We ran DFT-r2SCAN on NbNi2B2 (space group I4/mmm) and found that its net magnetization is 0.00 μB per atom. We ran DFT-r2SCAN on Cu3Cs2F8 (space group C2/m) and found that its net magnetization is 0.00 μB per atom. When OsSrNa2Cl8 (space group P2/m) is calculated with r²SCAN+rVV10, the net magnetization is 0.00 μB per atom. When HgCu3Rb2F12 (space group C2/m) is calculated with DFT-r2SCAN, the net magnetization is 0.08 μB per atom. When VFeRh4Zn2 (space group P4/mmm) is calculated with DFT-r2SCAN, the net magnetization is 0.63 μB per atom. We ran DFT-r2SCAN on V6Au2CN (space group P4/mmm) and found that its net magnetization is 0.00 μB per atom. We ran r²SCAN+U+rVV10 on KTl3Mn2Cl9 (space group P-3m1) and found that its net magnetization is 0.60 μB per atom. We ran DFT-r2SCAN on NiCo3La2P4 (space group P-4m2) and found that its net magnetization is 0.00 μB per atom. We ran DFT-r2SCAN on Pt2CuNa2O6 (space group C2/m) and found that its net magnetization is 0.00 μB per atom. When PtCoCrV (space group Pmmm) is calculated with DFT-r2SCAN, the net magnetization is 0.68 μB per atom. When Cr4MgCu2S8 (space group R-3m) is calculated with DFT-r2SCAN, the net magnetization is 0.80 μB per atom. When FeYbB4 (space group Pbam) is calculated with DFT-r2SCAN, the net magnetization is 0.00 μB per atom. We ran DFT-r2SCAN on K2NaZnF6 (space group Fm-3m) and found that its net magnetization is 0.10 μB per atom. When Y3Eu2S6 (space group C2/m) is calculated with DFT-r2SCAN, the net magnetization is 0.00 μB per atom. When ZnNiSc2C (space group P4/mmm) is calculated with DFT-r2SCAN, the net magnetization is 0.00 μB per atom. We ran DFT-r2SCAN on Rb2CuCl4·2H2O (space group P42/mnm) and found that its net magnetization is 0.08 μB per atom. We ran DFT-r2SCAN on Fe3Cr3Ta6C2 (space group Imm2) and found that its net magnetization is 0.43 μB per atom. We ran DFT-r2SCAN on CsNiC2N2Cl (space group I4/mmm) and found that its net magnetization is 0.00 μB per atom. When SnNp3Tl2S8 (space group R3m) is calculated with r²SCAN+rVV10, the net magnetization is 0.00 μB per atom. When LiTiBr4 (space group P2/m) is calculated with r²SCAN+U+rVV10, the net magnetization is 0.00 μB per atom. We ran DFT-r2SCAN on Cu6IO8Br (space group Fm-3m) and found that its net magnetization is 0.00 μB per atom. When Ni2RhCu2 (space group C2/m) is calculated with DFT-r2SCAN, the net magnetization is 0.40 μB per atom. When VNb4Ta4 (space group I4/mmm) is calculated with DFT-r2SCAN, the net magnetization is 0.00 μB per atom. We ran r²SCAN+U on FeSe2O5 (space group Pbcn) and found that its net magnetization is 0.00 μB per atom. We ran DFT-r2SCAN on V2Ti2AlS8 (space group Imm2) and found that its net magnetization is 0.00 μB per atom. We ran r²SCAN+U+rVV10 on Cs3CoI5 (space group Pnma) and found that its net magnetization is 0.00 μB per atom. When RuAgNaF6 (space group P-31c) is calculated with DFT-r2SCAN, the net magnetization is 0.22 μB per atom. When Ta4VFe3 (space group Pmmm) is calculated with DFT-r2SCAN, the net magnetization is 0.00 μB per atom. When SrLaCoO4 (space group I4mm) is calculated with r²SCAN+U, the net magnetization is 0.00 μB per atom. We ran DFT-r2SCAN on Pt2CoY6 (space group P21/c) and found that its net magnetization is 0.00 μB per atom. We ran DFT-r2SCAN on CeCuAs2 (space group P4/nmm) and found that its net magnetization is 0.19 μB per atom. We ran r²SCAN+rVV10 on BiScSr (space group I4/mmm) and found that its net magnetization is 0.28 μB per atom.